Compound; System; Theory; Remark; Result
bare β-Si3N4(0001); "Cl atom (in Cl2HSi; bonded to Si, and to Si of the surface) of reacted SiHCl3 (split into Cl2HSi (on N and Si) and Cl (on Si)), coverage 0.67 per nm²"; PBEsol ΔSCF on r2SCAN+rVV10 geometries; "not checked against measurements; the surface is metastable, as it has a lower form; other products may be lower"; core-level Cl 2p3/2 binding-energy shift (relative to Cl bonded to Si in gaseous SiHCl3) -0.17 eV
bare Cu2O (111) substrate; "Cl atom (in Cl4Si2; bonded to Si, and to Cu of the surface) of reacted Si2Cl6 (split into Cl4Si2 (on Cu and O) and 2 × Cl (on Cu)), surface coverage 0.81 nm⁻²"; PBEsol ΔSCF on r2SCAN+rVV10 geometries; "not checked against measurements; another termination may be more stable; the surface is metastable, as it has a lower form; other products may be lower"; core-level Cl 2p3/2 binding-energy shift (relative to Cl bonded to Si in gaseous Si2Cl6) -1.32 eV